DFT results

crystal & space group & method & result \\
\hline
Cl1 I4 Pa1 & I4/m, no. 87 & r2SCAN+rVV10 & average Bader volume per Pa atom 20.2 Å3; average Bader volume per I atom 50.1 Å3; average Bader volume per Cl atom 32.1 Å3 \\
Co1 Ni2 Pd1 & R3m, no. 160 & r2SCAN & average Bader volume per Co atom 10.9 Å3; average Bader volume per Ni atom 11.2 Å3; average Bader volume per Pd atom 14.1 Å3 \\
Ir4Ge5 & P21/m & r2SCAN & average Bader volume per Ir atom 19.1 Å3; average Bader volume per Ge atom 13.3 Å3 \\
As1 Bi3 Pd4 Sr2 & P$\bar{4}$m2, no. 115 & r2SCAN & average Bader volume per Sr atom 20.3 Å3; average Bader volume per Pd atom 23.1 Å3; average Bader volume per Bi atom 28.4 Å3; average Bader volume per As atom 24.5 Å3 \\